According to r²SCAN+rVV10, Tl4Ta2Se11 (space group P-1) has a static permittivity of 16.3.
According to DFT (PBEsol), CsC$_4$Bi (space group P$\bar{3}$m1, trigonal) has a density of 5.01 g/cm³ and a states at Fermi level of 0.16 per eV per atom.
At the r²SCAN+rVV10 level, SrGeSe$_2$ (space group Cc, monoclinic) shows a density of 4.61 g/cm³, an energy above competing phases of 57 meV/atom and a cohesive energy of 4.13 eV/atom.
According to HSE06 hybrid DFT, tetragonal double perovskite Sr$_2$GaSbO$_6$ has an energy of formation of -2.28 eV per atom.
According to r²SCAN+rVV10, for the best-conducting or the mean polarisation, Hf4CN2S2 (space group P-3m1) has an energy of the lowest plasmon for the best-conducting or the mean polarisation of 1.97 eV.
According to HSE06 hybrid DFT, NaSbI$_4$ (space group C2/m, monoclinic) has a calculated band gap of 2.02 eV.
According to r²SCAN+rVV10, LiPO$_3$ (space group R$\bar{3}$, rhombohedral) has a lowest optical vibration at Γ of 53 cm⁻¹ and a highest vibration at Γ, with the longitudinal shift of 1317 cm⁻¹.
At the r2SCAN meta-GGA level, NaYGeSe$_4$ (space group P2$_1$/m, monoclinic) shows a density of 4.48 g/cm³ and a cohesive energy of 3.95 eV/atom.